Computed values

* unsupported 6-cation-layer (001) slab cleaved from ferroelectric o-ZrO2 (Pca21), polar axis c, with 2 × (O added as a peroxide) on each face per 27 Å² cell, faces named by its polarization as cut: r2SCAN+rVV10 (remark: not checked against measurements; the film left that phase as it relaxed, and what it became depends on the search) mean bond length of peroxide O bound to 2 cations (at the polarization's negative face) 2.15 Å, mean Bader charge of peroxide O bound to 2 cations (at the polarization's negative face) -0.69 e
* surface reaction H2O(ads) + O(ads) → 2 OH(ads) on Si-terminated NiSi2(111): r2SCAN+rVV10//rev-vdW-DF2 (remark: not checked against measurements) energy of reaction with all species adsorbed separately -2.21 eV
* perovskite-phase SrTiO3 with 1 zinc and 2 niobium co-substituted for titanium in every 8 formula units, most favorable arrangement found, cell and ions relaxed, space group P4, pseudo-cubic axes with a ≤ b ≤ c, monodomain fixed-strain response at 0 K: LDA (remark: the same calculation in r2SCAN+rVV10 missed its lab check; a very soft mode makes the permittivity uncertain along one axis; functionals give different space groups; the cell is polar, so this may be a frozen ferroelectric's response; omits the quantum motion that keeps real SrTiO3 non-polar) mean zero-frequency dielectric permittivity ε(0) 265, static relative permittivity along the a axis 361, zero-frequency dielectric constant for E ∥ b 361, static relative permittivity along the c axis 73.8
* SiH2(NEt2)2 adsorbed on Si(100)-(2×1), with one F on each dimer atom, coverage 0.42 × 10¹⁴ cm⁻², molecular state: rev-vdW-DF2//r2SCAN+rVV10 (remark: not checked against measurements) adsorption energy, negative when adsorption is favourable -0.54 eV
* the gas-phase dissociative electron attachment e⁻ + AlH3(PH3) → AlH2(PH3)⁻ + H: CCSD(T)//ωB97X-D3(BJ) (remark: not checked against measurements) thermodynamic threshold (T = 0 K) 2.75 eV
* gas-phase dissociative ionization e⁻ + IrMe(CO)3 → Ir(CO)3⁺ + CH3 + 2 e⁻: r2SCAN-D4//ωB97X-D3(BJ) (remark: not checked against measurements) thermodynamic threshold (T = 0 K) 10.52 eV
* aqueous [Ni(SO4)(H2O)5], octahedral, triplet, ligand bound by 1 sulfuryl O; ligand, in any protonation state: sulfate: ωB97M-V/SMD//B3LYP-D4 with no outer waters net atomic charge of nickel from intrinsic atomic orbitals 1.40 e, IAO-derived net charge of bound SO4 -1.69 e, average net charge per water ligand from IAO population analysis 0.06 e, net atomic charge of the most positive H from IAO population analysis 0.434 e, unpaired spin population on the Ni atom 1.78
* conversion of adsorbed Al(C2H5)2 and adsorbed RuCl2(CO)3 into adsorbed Al(C2H5)2Cl and adsorbed RuCl(CO)3 on Al-terminated RuAl(100): rev-vdW-DF2 (remark: this method missed its lab check; close to its periodic image, so may depend on the cell's size; no saddle, as the path falls straight to the products) ΔE_max of the proposed path vs. separately adsorbed reactants 0.36 eV
* low quartz (SiO2), Si-site Cu (Cu_{Si}), total spin moment of 2 μB in the -1 charge state and 1 μB in the -2 charge state: HSE06 charge-state transition level (-/2-) referenced to the VBM 4.37 eV, charge-state transition level (-/2-) under the CBM 3.45 eV
* interstitial H in amorphous InGaZnO4 (cooling rate of 270 × 10¹² K/s), number of atoms: 168, sample index: 4: HSE06 (remark: a learned potential made the glass; the activation energy is too high, to judge by measurements; the highest saddle's energy is only estimated) percolation threshold energy for long-range hopping above the most stable site, charge state +1 1.43 eV
* O_i defect in amorphous In-Zn oxide, cation ratio In:Zn = 1:3, at a site where it rests at charge 0 as a peroxide ion, with O bonded to Zn at 1.98 Å, In at 2.13 Å, and O bonded to Zn at 1.95 Å, Zn at 2.16 Å, Zn at 2.19 Å: HSE06 (remark: a learned potential made the glass; not checked against measurements, and a related check on crystals missed; a single hole may be bound too weakly; one site in one model) charge-state transition level (0/-) under the CBM 0.62 eV, charge-state transition level (-/2-) under the CBM 0.91 eV, charge-state transition level (0/-) referenced to the VBM 1.46 eV, charge-state transition level (-/2-) referenced to the VBM 1.17 eV
* 1L-NbOBr2 in the NbOI2-type phase, in a form with the cell's two metals shifted opposite ways, on the polar form's lattice: PBEsol (remark: not checked against measurements) relative energy (polar phase set to zero) 5.59 meV per 8-atom cell
* bare Cu(111) slab, reaction Hf(NMe2)4 → C8H23HfN4* + H* (by C-H scission; Hf(NMe2)4 = tetrakis(dimethylamido)hafnium) at a full inhibitor layer of 1,2,4-triazole (bound by triazole → C2H2N3* + ½ H2; 5.4 per nm²), 1.48 nm² periodic slab, gas held at 10 Pa: transition-state theory on r2SCAN+rVV10 (remark: not checked against measurements; the inhibitors move aside, over an unknown barrier; with estimated vibrations) Ea(from adsorbed state, 250 °C) in the Arrhenius rate law 1.29 eV, log10(ν / s⁻¹) of the reaction out of the adsorbed state at 250 °C 13.1, log10 of the rate constant from the adsorbed state in s⁻¹ at 250 °C 0.6, base-10 logarithm of the reverse rate coefficient in s⁻¹ at 250 °C -0.8, log10 of the probability of reaction per gas-surface collision at 250 °C -4.0
* gaseous TeH(OMe)⁻, doublet, anion of: hydrido(methoxo)tellurium: ωB97X-D3(BJ) Hirshfeld charge on Te -0.40 e, net Hirshfeld charge on the single-atom hydrogen ligand of the central tellurium -0.04 e, charge on the MeO ligand from Hirshfeld population analysis -0.56 e, net Hirshfeld spin population at the Te site 0.68, Hirshfeld atomic spin population of the lone hydrogen atom on the central tellurium 0.01, Hirshfeld spin population on the methoxy ligand 0.31
* F at the (10-12)[1-210] symmetric tilt grain boundary in hcp Ru, one solute atom per 0.69 nm²: r2SCAN (remark: not checked against measurements) solute segregation energy at the fracture surface, lowest-energy site of both surfaces, relative to a substitutional site in bulk Ru (negative means attraction to the surface) -5.54 eV
* single W adatom on the Mo_0.75In_0.25 top layer of Mo(110): RPBE (remark: the same calculation in r2SCAN+rVV10 missed its lab check on metal adatoms; the added element's arrangement is assumed) adsorption energy referenced to the isolated gas-phase atom (negative if bound) -5.781 eV
* COS on O-precovered Ir(111) (quarter monolayer, fcc hollows, 2×2 periodicity), coverage 0.98 × 10¹⁴ cm⁻², molecular state: rev-vdW-DF2 (remark: not checked against measurements; at best metastable, as a reacted form is lower in r2SCAN+rVV10) adsorption energy, negative when adsorption is favourable -0.99 eV
* amorphous In-Ga-Zn oxide (In:Ga:Zn = 2:1:2), O atom (bonded to 2 Ga and 1 Zn; to 1 In and 2 Ga without the defect; 2.82 Å from the defect) at an O vacancy (charge 0; the missing O was bonded to 1 In and 2 Ga; nearest metals Ga at 1.2 Å, In at 1.9 Å, Ga at 2.1 Å, Ga at 3.3 Å and Zn at 3.4 Å): HSE06 on r2SCAN geometries (remark: such values missed their lab check; a learned potential made the glass; it may ionize in a larger cell) C_Q (e²qQ/h) of ¹⁷O 3.24 MHz
* product complex of the gas-phase reaction WCl5 + Si(OCH3)(OSiH3)3 → W(OSi(OSiH3)3)Cl4 + CH3Cl, doublet; second reactant: a molecular model of a methoxy group; surface modeled: silica: ωB97X-D3(BJ) r(C–Cl) for the bond made in the reaction 1.78 Å, Mayer bond index of the C-Cl bond that the reaction creates 0.92
* gaseous Nb(SH)3⁻, doublet, rearranged, anion of: tris(sulfanyl)niobium: ωB97X-D3(BJ) ZPE correction 0.694 eV, lowest harmonic wavenumber ν̃_min 88 1/cm, highest harmonic frequency ω_max 2721 1/cm
* SiCl4 on AlN(0001) with 75% of top Al sites capped by NH2 and 25% by NH3, coverage 1.00 × 10¹⁴ cm⁻², molecular state: rev-vdW-DF2//r2SCAN+rVV10 (remark: not checked against measurements; the slab has an unscreened polarization field; at best metastable, as a reacted form is lower in r2SCAN+rVV10) adsorption energy, negative when adsorption is favourable -0.35 eV
* beta-Si3N4, Si-site Fe (Fe_{Si}), charge 0, spin 2, about Cs symmetry, nucleus: N with 2 Si at 1.73 Å and 1 Fe at 1.83 Å, 1.83 Å from the atom with the most spin: r2SCAN on HSE06 geometries (remark: the ground state is unsure; in a test radical the isotropic part was over 25% off the all-electron value) ¹⁴N Fermi contact hyperfine constant 5.16 MHz, nitrogen-14 anisotropic hyperfine parameter (A∥ − a)/2 1.90 MHz
* interstitial molecular O2 in amorphous In-Ga-Zn-O with In:Ga:Zn of 5:1:3, site by a void, relaxed structure for q = 0: triplet O2, r(O–In) = 2.59 Å at one end, no O–metal bond at the other: HSE06 (remark: a learned potential made the glass; not checked against measurements, and a related check on crystals missed; one site in one model) charge-state transition level (0/2-) under the CBM 0.12 eV, charge-state transition level (0/-) under the CBM 0.41 eV, charge-state transition level (-/2-) under the CBM -0.17 eV
* Heusler LuPd2In (Fm-3m), r2SCAN structure: r2SCAN + spin-orbit coupling + Boltzmann transport with a constant mean free path (remark: not checked against measurements) relative resistivity change in a transverse magnetic field (orbital effect, averaged over three axes, B times mean free path of 100 T nm) 1.0 %, relative resistivity change in a transverse magnetic field (orbital effect, averaged over three axes, B times mean free path of 1000 T nm) 31 %, longitudinal orbital magnetoresistance Δρ/ρ at Bℓ = 100 T nm, averaged over three axes 0.34 %, longitudinal orbital magnetoresistance Δρ/ρ at Bℓ = 1000 T nm, averaged over three axes 10 %
* 3C-SiC (F-43m), C-site Sr (Sr_{C}), q = +4, without phonon-carrier scattering: HSE06 (partly with r2SCAN force constants) + T-matrix and Boltzmann transport (remark: the same calculation in r2SCAN missed its lab check on dopants that give free carriers; the defect's scattering is probably a little low; from a small supercell, whose images affect the defect strongly; rough, as an atom is too loosely held to be harmonic) lattice thermal conductivity κL (300 K, 1e17 defects/cm³) 529 W/mK, phononic thermal conductivity at 300 K with 1 × 10¹⁸ defects per cubic centimeter 508 W/mK, kL (300 K, defect conc. 1e19 cm⁻³) 400 W/mK, lattice thermal conductivity κL (300 K, 1e20 defects/cm³) 162 W/mK
* filled Re3B-type V3PN, single-crystalline, specularity parameter p = 0, average over crystal orientations: RPBE + a Boltzmann size-effect model (remark: not checked against measurements; its bulk resistivity comes from a calculation that missed its lab check; the phonons aren't converged; the mean free path is too short for Boltzmann transport to be reliable) thin-film resistivity at 295 K and 5 nm thickness 111 μΩ-cm, thin-film resistivity at 295 K and 10 nm thickness 105 μΩ-cm, thin-film resistivity at 295 K and 20 nm thickness 102 μΩ-cm, thin-film resistivity at 295 K and 50 nm thickness 100 μΩ-cm
* aqueous cleavage of the Si-O bond of Si(CH3)(OH)2-OSiH3 (a cluster model of a low-k organosilicate) by water (helped by NH4⁺), associative pathway, 3 additional explicit waters, etchant concentration 1 mol/L: B3LYP-D4/C-PCM (remark: this method missed its lab check) Gibbs free energy increase at 25 °C between the two points that define the ωB97M-V barrier 117.0 kJ/mol
* antipolar Pbca phase of ZrO2 with uncompensated oxygen vacancies at 6.25% of the oxygen sites, fully relaxed Zr32O60 supercell: PBEsol (remark: not checked against measurements) computed band gap (counting any defect levels) 0.98 eV
* N in place of one Al atom 4.3 Å below the Al/Rh-terminated RhAl(110) surface, N relaxes off the site: BEEF-vdW on rescaled rev-vdW-DF2 geometries (remark: the same calculation in rev-vdW-DF2 missed its lab check on pure metals) reaction energy of N-for-Al substitution by NH3 gas, with 3/2 H2(g) and solid Al as by-products 5.85 eV
* the gas-phase dissociative electron attachment e⁻ + ZnH(OiPr) → Zn(OiPr) + H⁻: B2GP-PLYP-D3(BJ)//ωB97X-D3(BJ) (remark: not checked against measurements) thermodynamic threshold (T = 0 K) 2.83 eV
* a-In-Ga-O (cation ratio In:Ga = 2:1), O atom (bonded to 2 In and 1 Ga; 3.81 Å from the defect) at interstitial H (charge -1; as a hydroxyl; nearest metals Ga at 2.4 Å, In at 2.6 Å, In at 2.6 Å, Ga at 2.8 Å and In at 2.9 Å): LAK on r2SCAN geometries (remark: such values missed their lab check; a learned potential made the glass; metals trap two of the electrons, and in HSE06 such forms are almost never as stable as charge +1) C_Q (e²qQ/h) of ¹⁷O 4.06 MHz
* dissociation of cyclo[CH2CH2CH2CH2CH]* into cyclo[CH2CH2CH2CHCH]* and H* on the Si-terminated PtSi(011) surface (axes b < a < c): RPBE//rev-vdW-DF2 (remark: not checked against measurements) energy of reaction with all species adsorbed separately -0.24 eV